Q: What does HSE06 ΔSCF on r2SCAN+rVV10 geometries give for a surface Si atom (bonded to O and 2 C, and to O of the adsorbate; 1.4 Å below the adsorbate-free surface's top heavy atom) beside reacted benzaldehyde (turned into C8H9O (with CH3 from the slab, on Si)) on trimethylsilylated α-cristobalite SiO2(101) (2.4 OSiMe3/nm², 2.4 OH/nm²) (coverage 0.61 per nm²) (remark: its lab check passed, but had no case like this; one of several forms of this termination; other products may be lower)?
A: The Si 2p3/2 XPS peak position on a binding-energy scale zeroed at the adsorbate-free surface's vacuum level and calibrated with one measured line is 106.25 eV and the Si 2p3/2 CLS relative to the substrate component is -1.61 eV.

Q: What does r2SCAN ΔSCF on r2SCAN+rVV10 geometries give for a surface Si atom (bonded to 3 Si, and to C of the adsorbate; 0.4 Å below the adsorbate-free surface's top heavy atom) beside intact adsorbed acetic acid on bare Si(100), with buckled dimers (p(2×2)) (coverage 0.85 per nm²)?
A: The Si 2p3/2 XPS peak position on a binding-energy scale zeroed at the adsorbate-free surface's vacuum level and calibrated with one measured line is 104.13 eV, the Si 2p3/2 CLS relative to the substrate component is -0.11 eV, the Si 2p3/2 initial-state shift vs. the substrate line is -0.19 eV and the final-state term of ΔEB(Si 2p3/2) relative to the substrate peak is 0.08 eV.

Q: What does RPBE ΔSCF on r2SCAN+rVV10 geometries give for a Si atom (in C3H9Si; bonded to 3 C, and to N of the surface) of the adsorbed product of the step SiMe3Cl → SiMe3* + Cl* on bare (100) face of TiN (coverage 0.86 per nm²) (remark: its lab check passed, but had no case like this; the product may have lower forms)?
A: The silicon 2p3/2 electron binding energy below the Fermi level after calibration against a single experimental peak is 101.50 eV.

Q: What does RPBE ΔSCF on r2SCAN+rVV10 geometries give for a Si atom (in C6H16NSi; bonded to 2 H and N, and to 3 Cu of the surface) of reacted SiH3(NiPr2) (split into C6H16NSi (on Cu) and H (on Cu)) on pristine Cu(111) (coverage 1.14 per nm²) (remark: its lab check passed, but had no case like this; other products may be lower)?
A: The silicon 2p3/2 electron binding energy below the Fermi level after calibration against a single experimental peak is 100.06 eV.

Q: What does RPBE ΔSCF on r2SCAN+rVV10 geometries give for a surface Si atom (bonded to 4 Ni, and to Cl and Ti of the adsorbate; level with the adsorbate-free surface's top heavy atom; one of 2 alike) beside reacted TiCl4 (split into Cl3Ti (on Ni and Si) and Cl (on Si)) on clean NiSi(010) surface (indexed in Pnma with b as the shortest axis) (coverage 0.89 per nm²) (remark: its lab check passed, but had no case like this; the thin slab distorts; the surface is metastable, as it has a lower form; other products may be lower)?
A: The silicon 2p3/2 electron binding energy below the Fermi level after calibration against a single experimental peak is 99.94 eV and the Si 2p3/2 CLS relative to the substrate component is 0.26 eV.

Q: What does RPBE ΔSCF on r2SCAN+rVV10 geometries give for a surface Si atom (bonded to Si and 4 Ti, and to Al of the adsorbate; 0.2 Å below the adsorbate-free surface's top heavy atom) beside reacted AlCl3 (inserted into a surface bond) on clean (001) face of TiSi2 in the C54 structure (coverage 0.64 per nm²) (remark: its lab check passed, but had no case like this; the thin slab distorts; the surface is metastable, as it has a lower form; other products may be lower)?
A: The silicon 2p3/2 electron binding energy below the Fermi level after calibration against a single experimental peak is 99.05 eV and the Si 2p3/2 CLS relative to the substrate component is -0.03 eV.

Task: estimate the PBEsol ΔSCF on r2SCAN+rVV10 geometries result for a surface Si atom (bonded to 3 Co and 3 Si, and to O of the adsorbate; 0.1 Å below the adsorbate-free surface's top heavy atom) beside reacted acetic acid (split into C2H3O (on Co and Si) and OH (on Si)) on bare CoSi2(111) slab whose topmost trilayer is Si–Co–Si (coverage 0.91 per nm²) (remark: its lab check passed, but had no case like this; other products may be lower).
Answer: silicon 2p3/2 electron binding energy below the Fermi level after calibration against a single experimental peak 99.86 eV and Si 2p3/2 CLS relative to the substrate component 0.29 eV

Q: What does PBEsol ΔSCF on r2SCAN+rVV10 geometries give for a surface Si atom (bonded to Cl, 2 Si and Ge; 2.1 Å below the surface's top heavy atom) of Si0.5Ge0.5(100)-(2×1) slab whose dimer atoms each carry one Cl (remark: one random arrangement of the alloy)?
A: The Si 2p3/2 CEBE (vs. vacuum, calibrated to one measured line) is 106.04 eV and the Si 2p3/2 CLS relative to the substrate component is 0.68 eV.

Task: estimate the r2SCAN ΔSCF on r2SCAN+rVV10 geometries result for a Si atom (in C3H9Si; bonded to 3 C, and to O of the surface) of the adsorbed product of the step O-H* + SiMe3(NMe2) → O-SiMe3* + HNMe2 on surface-hydroxylated m-HfO2(-111) (2.3 OH_t and 2.3 OH_br per nm²) (coverage 0.76 per nm²) (remark: its lab check passed, but had no case like this; the product may have lower forms).
Answer: Si 2p3/2 XPS peak position on a binding-energy scale zeroed at the adsorbate-free surface's vacuum level and calibrated with one measured line 105.95 eV

Q: What does PBEsol ΔSCF on r2SCAN+rVV10 geometries give for a Si atom (bonded to 3 H and C) of gaseous methylsilane (SiH3Me) (isolated molecule)?
A: The Si 2p3/2 CEBE (vs. vacuum, calibrated to one measured line) is 106.66 eV and the Si 2p3/2 CLS relative to Si coordinated to 4 H in an isolated SiH4 molecule is -0.44 eV.

Q: What does PBEsol ΔSCF on r2SCAN+rVV10 geometries give for a Si atom (bonded to 2 H and 2 N) of intact adsorbed SiH2(NMe2)2 on amorphous Al2O3 with 7.2 OH per nm² (coverage 0.90 per nm²) (remark: its lab check passed, but had no case like this; one small patch, and a learned potential made the glass; the surface is metastable, as it has a lower form)?
A: The Si 2p3/2 XPS peak position on a binding-energy scale zeroed at the adsorbate-free surface's vacuum level and calibrated with one measured line is 106.63 eV.

Q: What does r2SCAN ΔSCF on r2SCAN+rVV10 geometries give for a surface Si atom (bonded to 3 N, and to O of the adsorbate; 2.3 Å below the adsorbate-free surface's top heavy atom) beside reacted Mo(CO)6 (turned into C6H2MoNO6 (with NH2 from the slab, on Si)) on amorphous Si3N4 with NH2 and NH surface densities of 4.3 and 4.3 nm⁻², respectively (coverage 0.86 per nm²) (remark: its lab check passed, but had no case like this; one small patch, and a learned potential made the glass; the surface is metastable, as it has a lower form; other products may be lower)?
A: The Si 2p3/2 XPS peak position on a binding-energy scale zeroed at the adsorbate-free surface's vacuum level and calibrated with one measured line is 105.46 eV, the Si 2p3/2 CLS relative to the substrate component is 0.23 eV, the Si 2p3/2 initial-state shift vs. the substrate line is 0.11 eV and the final-state term of ΔEB(Si 2p3/2) relative to the substrate peak is 0.12 eV.